{"formula": "SiF2I2* ⟶ SiF2I* + I* at the Ni-terminated (100) facet of δ-phase Ni2Si (lattice constants b < a < c)", "xc": "RPBE//rev-vdW-DF2", "activation barrier from the adsorbed reactant [eV]": 0.34, "energy of the transition state relative to the gas-phase reactant [eV]": -0.10}
{"formula": "surface reaction CHC(a) → C2(a) + H(a) on the Si termination of TiSi(210) (unit cell axes b < c < a)", "xc": "r2SCAN+rVV10//rev-vdW-DF2", "remark": "the same calculation in rev-vdW-DF2 missed its lab check", "activation barrier from the adsorbed reactant [eV]": 1.20}
{"formula": "elementary step MoOCl4* → MoCl4* + O* on the Si termination of tetragonal MoSi2(112) at 19.4 nm⁻² Mo precoverage", "case": "1.24 nm² cell", "xc": "RPBE//rev-vdW-DF2", "remark": "the surface itself rearranges; the layer rearranges into a lower form than its reference; an adsorbed state may be short-lived; it may split as it lands; the barrier may be far too high, as the path may not begin at the reactant's lowest pose; only an estimate, as no saddle converged", "activation barrier from the adsorbed reactant [eV]": 0.26}
{"formula": "the reaction SiF3* → SiF2* + F* on Co/Si-terminated CoSi(100)", "xc": "rev-vdW-DF2", "remark": "this method missed its lab check", "activation barrier from the adsorbed reactant [eV]": 0.66}
{"formula": "reaction MoH((CH3)3CN)2Cl* → Mo((CH3)3CN)2Cl* + H* on Mo(110)", "xc": "RPBE//rev-vdW-DF2", "remark": "a ligand is bound by another atom than usual", "activation barrier from the adsorbed reactant [eV]": 0.46}
{"formula": "loss of iodine to the surface, cyclo[CH(SiI3)CHCHCHCH]* → cyclo[CH(SiI2)CHCHCHCH]* + I*, on Ru/Si-terminated CsCl-type RuSi(110)", "xc": "rev-vdW-DF2", "remark": "this method missed its lab check", "activation barrier from the adsorbed reactant [eV]": 0.10, "energy of the transition state relative to the gas-phase reactant [eV]": -1.50}
{"formula": "*BF3 → *BF2 + *F over Rh(111)", "xc": "optB88-vdW//rev-vdW-DF2", "remark": "the same calculation in rev-vdW-DF2 missed its lab check", "activation barrier from the adsorbed reactant [eV]": 1.07, "energy of the transition state relative to the gas-phase reactant [eV]": 0.79}
{"formula": "SiBrCH3* → CH3* + SiBr* on the Si-terminated C49-TiSi2(021) surface (a < c < b)", "xc": "rev-vdW-DF2", "remark": "this method missed its lab check", "activation barrier from the adsorbed reactant [eV]": 1.26}
{"formula": "*CCH2CHC → *CCHCHC + *H over Ir(111)", "xc": "optB88-vdW//rev-vdW-DF2", "remark": "the same calculation in rev-vdW-DF2 missed its lab check", "activation barrier from the adsorbed reactant [eV]": 0.90}
{"formula": "reaction Ta((CH3)3CN)(N(CH3)2)(NH)* → Ta((CH3)3CN)(N(CH3)2)* + NH* on N-terminated ε-TaN(10-11)", "xc": "optB88-vdW//rev-vdW-DF2", "remark": "the same calculation in rev-vdW-DF2 missed its lab check", "activation barrier from the adsorbed reactant [eV]": 1.03}
{"formula": "the reaction CH3C(CH)NC(CH3)(O)O* → CH3C(CH)NC(CH3)O* + O* on Cu(111)", "xc": "r2SCAN+rVV10//rev-vdW-DF2", "remark": "the same calculation in rev-vdW-DF2 missed its lab check", "activation barrier from the adsorbed reactant [eV]": 0.21}
{"formula": "elementary step cyclo[C(CH2CH3)(SiI2)CHCHCHCH]* → C5H4Et* + SiI2* on the NiSi(111) surface terminated by both nickel and silicon", "xc": "r2SCAN+rVV10//rev-vdW-DF2", "remark": "the same calculation in rev-vdW-DF2 missed its lab check", "activation barrier from the adsorbed reactant [eV]": 0.61}
{"formula": "AlBrI* dissociation to AlI* + Br* on the (110) face of the γ phase of TiAl, Al-terminated", "xc": "rev-vdW-DF2", "remark": "this method missed its lab check", "activation barrier from the adsorbed reactant [eV]": 0.30}
{"formula": "the reaction SiCl2CH3* → CH3* + SiCl2* on Si-terminated TaSi2(10-12)", "xc": "optB88-vdW//rev-vdW-DF2", "remark": "the same calculation in rev-vdW-DF2 missed its lab check", "activation barrier from the adsorbed reactant [eV]": 0.88}
{"formula": "the reaction SiHF* → SiH* + F* on Ru(0001)", "xc": "optB88-vdW//rev-vdW-DF2", "remark": "the same calculation in rev-vdW-DF2 missed its lab check; a bond is so stretched that an adsorbate may be little more than its pieces; the barrier may be far too high, as the path may not begin at the reactant's lowest pose", "activation barrier from the adsorbed reactant [eV]": 1.45}
{"formula": "CH3CCH* → CH2CCH* + H* on Al/Ir-terminated IrAl(110)", "xc": "rev-vdW-DF2", "remark": "this method missed its lab check", "activation barrier from the adsorbed reactant [eV]": 1.10, "energy of the transition state relative to the gas-phase reactant [eV]": -1.59}
{"formula": "*SiClI2 → *SiI2 + *Cl on NiSi2(111) (Si-terminated)", "xc": "rev-vdW-DF2", "remark": "this method missed its lab check; a reactant or product has no intact minimum", "activation barrier from the adsorbed reactant [eV]": 0.72}
{"formula": "*SiBrI → *SiBr + *I on NbSi2(10-12) (Si-terminated)", "xc": "r2SCAN+rVV10//rev-vdW-DF2", "remark": "the same calculation in rev-vdW-DF2 missed its lab check; the saddle has no imaginary mode on a rigid slab; the surface itself rearranges; the top lies below the separated reactants or products", "activation barrier from the adsorbed reactant [eV]": -0.16}
{"formula": "the reaction CHCHCHCHCH* → CHCHCHCH* + CH* on N/Ti-terminated TiN(100)", "xc": "rev-vdW-DF2", "remark": "this method missed its lab check", "activation barrier from the adsorbed reactant [eV]": 1.49}
{"formula": "CH4* dissociation to CH3* and H* on the Al/Ni-terminated NiAl(110) surface at a preadsorbed Al coverage of 12.8 nm⁻²", "case": "0.94 nm² cell", "xc": "RPBE//rev-vdW-DF2", "activation barrier from the adsorbed reactant [eV]": 1.67, "energy of the transition state relative to the gas-phase reactant [eV]": 1.71, "energy of the transition state less that on the clean surface, both relative to the gas [eV]": 0.00}
{"formula": "surface decomposition of CH3OH* to CH2OH* + H* on the Si termination of tetragonal-phase WSi2(112)", "xc": "optB88-vdW//rev-vdW-DF2", "remark": "the same calculation in rev-vdW-DF2 missed its lab check", "activation barrier from the adsorbed reactant [eV]": 1.57, "energy of the transition state relative to the gas-phase reactant [eV]": 0.85}
{"formula": "reaction Ru(acac)(CO)* → Ru(CO)* + acac* on Al-terminated RuAl(100)", "case": "acac: acetylacetonate", "xc": "optB88-vdW//rev-vdW-DF2", "remark": "the same calculation in rev-vdW-DF2 missed its lab check; the top lies below the separated reactants or products", "activation barrier from the adsorbed reactant [eV]": 0.26}
{"formula": "surface reaction Al(acac)I(ads) → Al(acac)(ads) + I(ads) on RhAl(110) (Al/Rh-terminated)", "case": "acac: acetylacetonate", "xc": "rev-vdW-DF2", "remark": "this method missed its lab check; a pose with a barely broken bond is lower; an earlier saddle may be higher; the top lies below the separated reactants or products", "activation barrier from the adsorbed reactant [eV]": -0.08}
{"formula": "breakup of surface-bound CCC into adsorbed C2 and a C adatom on the Si-terminated (011) face of PtSi (unit cell edges b < a < c)", "xc": "rev-vdW-DF2", "remark": "this method missed its lab check; the surface itself rearranges; the barrier may be too low, as DFT didn't follow the whole path", "activation barrier from the adsorbed reactant [eV]": 2.66}
{"formula": "reaction Cu(dmap)2* → Cu(dmap)* + dmap* on Al-terminated θ-CuAl2(001)", "case": "dmap: 1-dimethylamino-2-propoxide", "xc": "optB88-vdW//rev-vdW-DF2", "remark": "the same calculation in rev-vdW-DF2 missed its lab check; the saddle has no imaginary mode on a rigid slab", "activation barrier from the adsorbed reactant [eV]": 0.10, "energy of the transition state relative to the gas-phase reactant [eV]": -4.75}
{"formula": "CHNH* -> HCN* + H* on IrSi(011) with Si termination, in the b < a < c setting", "xc": "RPBE//rev-vdW-DF2", "activation barrier from the adsorbed reactant [eV]": 1.73}
{"formula": "the reaction Co(Me-amd)2* → Co(CH3NC(CH2)NCH3)(Me-amd)* + H* on Si-terminated CoSi2(111)", "case": "Me-amd: N,N'-dimethylacetamidinate", "xc": "optB88-vdW//rev-vdW-DF2", "remark": "the same calculation in rev-vdW-DF2 missed its lab check", "activation barrier from the adsorbed reactant [eV]": 0.81, "energy of the transition state relative to the gas-phase reactant [eV]": -3.28}
{"formula": "*AlH2(CH3O) → *AlH(CH3O) + *H on Al3Ta(110) (Al-terminated)", "xc": "rev-vdW-DF2", "remark": "this method missed its lab check; the top lies below the separated reactants or products", "activation barrier from the adsorbed reactant [eV]": 0.48, "energy of the transition state relative to the gas-phase reactant [eV]": -2.01}
{"formula": "elementary step CH3CH* + * → CH3* + CH* on Ni(111)", "xc": "r2SCAN+rVV10//rev-vdW-DF2", "remark": "the same calculation in rev-vdW-DF2 missed its lab check", "activation barrier from the adsorbed reactant [eV]": 1.04}
{"formula": "the reaction AlI2* → AlI* + I* on Al-terminated Al3Ti(110)", "xc": "RPBE//rev-vdW-DF2", "activation barrier from the adsorbed reactant [eV]": 0.23}